the reaction RuO4* → RuO3* + O* on Ru(10-15) | r2SCAN+rVV10//rev-vdW-DF2 (remark: the same calculation in rev-vdW-DF2 missed its lab check; it probably has a faster way to split) | activation barrier from the adsorbed reactant 0.10 eV | energy of the transition state relative to the gas-phase reactant -7.26 eV
dissociation of adsorbed NH3 into adsorbed NH2 and H on Mo(110) with 1.7 preadsorbed ethylbenzene molecules per nm², 1.75 nm² cell, PhEt: ethylbenzene | RPBE//rev-vdW-DF2 (remark: the search may have missed a lower arrangement of the layer) | activation barrier from the adsorbed reactant 0.78 eV | reverse activation barrier from the separately adsorbed products 1.51 eV